{"compound": "one K adatom on freestanding monolayer h-BN with a ring vacancy of six atoms whose 6 edge atoms each bear one H", "method": "HSE06+rVV10 on r2SCAN+rVV10 geometries", "remark": "not checked against measurements", "penetration barrier through the sheet from the landing site [eV]": 1.84}
{"compound": "one Re atom on free-standing pristine monolayer 1H-WS2", "method": "rev-vdW-DF2 on r2SCAN+rVV10 geometries", "remark": "not checked against measurements; a trap on the path costs more to leave; assumes that the spin changes freely", "penetration barrier through the sheet from the landing site [eV]": 2.18}